Calculated properties

With r²SCAN with HSE06 band edges, we obtain for Nb_Hf in Bi2 Ca1 Hf1 O6 in R3 (at the allowed chemical potentials that minimize its formation energy) a defect formation energy at the valence band maximum (q = +1) of -2.31 eV, a defect formation energy at the valence band maximum (q = 0) of 0.78 eV, a defect formation energy at the valence band maximum (q = -1) of 4.17 eV, a defect formation energy at the valence band maximum (q = -2) of 7.79 eV and a defect formation energy at the valence band maximum (q = -3) of 11.04 eV.

Calculations on interstitial Bi in KBiS2 in R-3m (in the growth that favours it most) with r²SCAN+rVV10 with HSE06 band edges (remark: further charges may be stable) yield a defect formation energy at the valence band maximum (q = +5) of -0.72 eV, a defect formation energy at the valence band maximum (q = +4) of -0.77 eV, a defect formation energy at the valence band maximum (q = +3) of -1.11 eV and a defect formation energy at the valence band maximum (q = +1) of 1.02 eV.

Calculations on S_N in Hf2 N2 O1 in I4/mmm (at the allowed chemical potentials that minimize its formation energy) with r²SCAN with HSE06 band edges yield a defect formation energy at the valence band maximum (q = +1) of 1.21 eV, a defect formation energy at the valence band maximum (q = 0) of 3.38 eV and a defect formation energy at the valence band maximum (q = -1) of 5.77 eV.

With r²SCAN with HSE06 band edges, we obtain for Ba_La in Ba4 F17 La3 in P1 (lattice site 1a (0.34 0.21 0.91), growth environment most favourable for its incorporation) (remark: further charges may be stable; Its formation energy is below zero at every Fermi level, so either the crystal takes up this defect in bulk, or a competing phase that would limit it isn't listed) a defect formation energy at the valence band maximum (q = 0) of -0.15 eV and a defect formation energy at the valence band maximum (q = -1) of 2.22 eV.

Calculations on Si on V's site in ScVO2(SeO3)2 in P21/c (in the growth that favours it most) with r²SCAN with HSE06 band edges yield a defect formation energy at the valence band maximum (q = 0) of 3.05 eV and a defect formation energy at the valence band maximum (q = -1) of 4.99 eV.

With r²SCAN with HSE06 band edges, we obtain for S_O in Dy2 O1 S2 in P2₁/c (at the allowed chemical potentials that minimize its formation energy) a defect formation energy at the valence band maximum (q = +2) of 0.33 eV.

With r²SCAN with HSE06 band edges, we obtain for O vacancy in Sm2CoScO6 in P21/c (site 4e at 0.33 0.03 0.24, in the growth that favours it most) (remark: further charges may be stable) a defect formation energy at the valence band maximum (q = +2) of -1.65 eV.

Calculations on Vac_O in Ca1 O12 S3 Zr1 in R3c (18b site (0.03, 0.21, 0.56), under growth conditions most favorable to the defect) with r²SCAN with HSE06 band edges (remark: further charges may be stable) yield a defect formation energy at the valence band maximum (q = +2) of -2.74 eV.

With r²SCAN with HSE06 band edges, we obtain for Ti on Hf's site in HfTiO4 in P-1 (in the growth that favours it most) a defect formation energy at the valence band maximum (q = +3) of -2.02 eV, a defect formation energy at the valence band maximum (q = +2) of -1.44 eV, a defect formation energy at the valence band maximum (q = 0) of 0.44 eV and a defect formation energy at the valence band maximum (q = -1) of 4.45 eV.

Calculations on Clᵢ in ordered MgBr₀.₅Cl₁.₅ in R3̄m (at the allowed chemical potentials that minimize its formation energy) with r²SCAN+rVV10 with HSE06 band edges yield a defect formation energy at the valence band maximum (q = +1) of 1.38 eV.

Calculations on S_O in O22 Sn5 W8 in P6₃/m (lattice site 2a (0 0 0.25), growth environment most favourable for its incorporation) with r²SCAN with HSE06 band edges yield a defect formation energy at the valence band maximum (q = +1) of 0.93 eV.

With r²SCAN with HSE06 band edges, we obtain for Siᵢ in orthorhombic Ba₂SiO₄ (at the allowed chemical potentials that minimize its formation energy) a defect formation energy at the valence band maximum (q = +2) of -2.92 eV and a defect formation energy at the valence band maximum (q = +1) of 0.77 eV.

With r²SCAN with HSE06 band edges, we obtain for Ti vacancy in Ruddlesden-Popper Sr2TiO4 in I4/mmm (in the growth that favours it most) a defect formation energy at the valence band maximum (q = +4) of 2.67 eV.

With r²SCAN with HSE06 band edges, we obtain for Tm_Mg in Mg2 N3 Ta1 in C2/m (4g position, fractional coordinates 0, 0.34, 0, growth environment where the defect forms most readily) (remark: further charges may be stable) a defect formation energy at the valence band maximum (q = 0) of 0.57 eV.

Calculations on Ge on Zr's site in ZrGeO4 in I41/a (in the growth that favours it most) with r²SCAN with HSE06 band edges (remark: further charges may be stable) yield a defect formation energy at the valence band maximum (q = +3) of -0.52 eV.

With r²SCAN with HSE06 band edges, we obtain for Baᵢ in Ba4 O10 Zr3 in I4/mmm (at the allowed chemical potentials that minimize its formation energy) (remark: further charges may be stable) a defect formation energy at the valence band maximum (q = +2) of -4.08 eV.